DFT results

## Rh2O3(II)-type Al2O3
r2SCAN results
bulk modulus: 256 GPa
experimental value: Al2O3 (phase not stated): bulk modulus 252.1 GPa (adiabatic, ultrasonic)

## Zr5BSb3 (P6_3/mcm)
r2SCAN results
bulk modulus: 125 GPa

## magnesium zinc sulfide MgZn2S3 (Cc)
r2SCAN results
bulk modulus: 71 GPa

## Ba-Mg-Pb compound BaMg2Pb2 (P4/nmm)
r2SCAN results
bulk modulus: 37 GPa

## Ge3AsP2 (C2/m)
r²SCAN+rVV10 results
bulk modulus: 34 GPa

## lithium scandium tungsten oxide LiScW2O8 (C2/c)
r²SCAN+rVV10 results
bulk modulus: 107 GPa

## Sc2Fe3Al (P63/mmc)
r2SCAN results
bulk modulus: 103 GPa

## PbY2Si2Se8 (Cc)
r²SCAN+rVV10 results
bulk modulus: 43 GPa

## Cr-Ru compound Cr8Ru (I4/mmm)
r2SCAN results
bulk modulus: 129 GPa

## Mg2Ge3O8 (C2/m)
r2SCAN results
bulk modulus: 169 GPa

## Cu2GeS3 (Imm2)
r2SCAN results
bulk modulus: 82 GPa

## La-Sn-Bi compound LaSnBi (Cmcm)
r²SCAN+rVV10 results
bulk modulus: 57 GPa

## V-W-Ni compound VWNi6 (P4/mmm)
r2SCAN results
bulk modulus: 248 GPa

## Mn-Fe compound Mn2Fe (I4/mmm)
r2SCAN results
bulk modulus: 98 GPa

## Mg2GaPN4 (Pc)
r²SCAN+rVV10 results
bulk modulus: 174 GPa

## scandium cobalt carbide ScCo3C (Pm-3m)
r2SCAN results
bulk modulus: 176 GPa

## silver copper iron oxide Ag2CuFeO4 (C2/m)
r²SCAN+U results
bulk modulus: 116 GPa

## magnesium vanadium oxide Mg8V5O16 (Cm)
r²SCAN+U results
bulk modulus: 141 GPa

## CuGaTeS (Cc)
r²SCAN+rVV10 results
bulk modulus: 71 GPa

## Ti4BN2 (Cmcm)
r2SCAN results
bulk modulus: 219 GPa

## SrCu2(SeO3)2Cl2 (P21)
r²SCAN+U results
bulk modulus: 46 GPa

## technetium phosphide Tc3P (I-42m)
r2SCAN results
bulk modulus: 273 GPa

## zinc beryllium telluride ZnBeTe2 (I-42d)
r²SCAN+rVV10 results
bulk modulus: 57 GPa

## Ta2Se9 (P-1)
r²SCAN+rVV10 results
bulk modulus: 22 GPa